Calculated properties

Compound & Space group & Case & Method & Remark & Result \\
\hline
dissociation of SiOC(CF$_{3}$)(CHC(CF$_{3}$)(O))* into hfac* and Si* on Ir(211) & - & hfac: hexafluoroacetylacetonate & harmonic transition-state theory on r²SCAN+rVV10//rev-vdW-DF2 & the same calculation in rev-vdW-DF2 missed its lab check on barriers & log10 k$_{f}$(200 °C) in s⁻¹ -1.5; log10 k$_{f}$(300 °C) in s⁻¹ 1.2; log10 k$_{f}$(400 °C) in s⁻¹ 3.1; log10 of the reverse rate coefficient in s⁻¹ per surface site at 300 °C, for unit coverages of the reacting species 4.4 \\
amorphous In2O3 & - & H atom (of a hydroxyl; nearest O at 0.990 and 1.82 Å; its O has In at 2.20 Å (which has 5 O), In at 2.24 Å (6 O), In at 2.35 Å (6 O)) at interstitial H (charge -1; as a hydroxyl; nearest metals In at 2.6 Å, In at 2.7 Å, In at 2.8 Å, In at 2.9 Å and In at 3.0 Å) & LAK on r²SCAN geometries & such values missed their lab check, which had only other elements; a learned potential made the glass; metals trap two of the electrons, and in HSE06 such forms are almost never as stable as charge +1; includes a lasting rearrangement of the glass & ²H quadrupolar coupling constant (C_Q) 0.219 MHz; EFG asymmetry parameter η 0.05 \\
Si & - & fluorine-zinc pair (F$_\text{i}$–Zn$_\text{Si}$), charge +1, C1 symmetry & r2SCAN & - & bond length r(F–Si) at the defect centre (64-site cell, one-point Brillouin-zone sampling) 1.643 angstrom; total spin moment m$_{spin}$ 2 μ_B \\
an O vacancy near the interface of amorphous SiO2 on amorphous InGaZnO4 (model 2) & - & 1.3 Å into the amorphous InGaZnO4 from interface 2, total charge 0, reaction: the O vacancy + H2 → 2 H on its cations & HISS + transition-state theory with a kT/h prefactor & one path at one site in one model; an end point may not be fully relaxed; more than one step, with one saddle converged; not checked against measurements & zero-point-corrected log10 of the reverse reaction rate in s⁻¹ at 125 °C -6.1; zero-point-corrected log10 of the reverse reaction rate in s⁻¹ at 400 °C 1.9 \\
pair of neutral H and Sc atoms in vacuum & - & lowest electronic state found, spin-unrestricted & scalar-relativistic r²SCAN & - & total spin squared ⟨S²⟩ at an interatomic distance of 0.6 Å 0.00; total spin squared ⟨S²⟩ at an interatomic distance of 0.7 Å 0.00; total spin squared ⟨S²⟩ at an interatomic distance of 0.8 Å 0.00; total spin squared ⟨S²⟩ at an interatomic distance of 0.9 Å 0.00; total spin squared ⟨S²⟩ at an interatomic distance of 1 Å 0.00; total spin squared ⟨S²⟩ at an interatomic distance of 1.1 Å 0.00 \\
Al on Si's site in a stack of amorphous SiO2 between Ru(0001) electrodes with 1.1 more O per nm² & - & 2.6 Å from the electrode's outer plane at interface 1, at a site bonded to 4 O, 10.5×10¹³ per cm² & PBEsol & one site in one model & Bader electron transfer from the defect to the electrode -0.44; Bader charge of the Al atom 2.53 e \\
gaseous InCl(NMe2)⁺ & - & singlet, in loosely held pieces, cation of: chloro(dimethylamido)indium & ωB97X-D3(BJ) & - & zero-point vibrational energy (ZPVE) 2.294 eV \\
amorphous HfO2 & - & one He atom, at one cell's bottleneck, in a ring of 4 Hf and 4 O atoms, centred 1.38 Å from the nearest atom of the undisturbed glass, closest contact He to O 1.94 Å & rev-vdW-DF2 on r²SCAN+rVV10 geometries & not checked against measurements; a learned potential made the glass; bonds of the glass change & permeation barrier (highest point on the lowest-barrier path through the glass, relative to the free gas) 2.36 eV; percolation barrier for diffusion through the glass, measured from the deepest site 1.90 eV \\
GaN & - & vacancy-silicon pair (VGa–SiGa), charge -1, spin 1/2, about C1 symmetry, nucleus: Ga with 4 N at 1.92 to 1.96 Å, 1.92 Å from the atom with the most spin, the higher in isotropic coupling's size of 2 such & DD-PBE0 on HSE06 geometries & the isotropic part lacks core polarization & isotropic hf interaction constant a of ⁶⁹Ga -97.1 MHz; ⁶⁹Ga anisotropic hyperfine parameter b (A∥ = a + 2b) 0.97 MHz \\
excess oxygen atom in a-Al$_{60}$Ti$_{40}$ & - & mean over cells, at the most stable site & r2SCAN & a learned potential made the glass & distance from O to the nearest host atom 1.95 Å; coordination number of O 4.7 \\
BaPtP & P213 & r2SCAN structure & r2SCAN & - & v$_{F}$ (Fermi-surface average) 3.11 ×10⁵ m/s \\
alpha-quartz O$_{2}$Si & P3$_{2}$21, trigonal & copper-boron pair (Cu$_\text{i}$–B$_\text{Si}$), charge +1, spin 1/2, about C1 symmetry & r²SCAN on HSE06 geometries & - & net unpaired spin on all boron atoms combined 0.00 electrons; net unpaired spin on all copper atoms combined 0.68 electrons; net unpaired spin on all oxygen atoms combined 0.32 electrons; net unpaired spin on all silicon atoms combined 0.01 electrons \\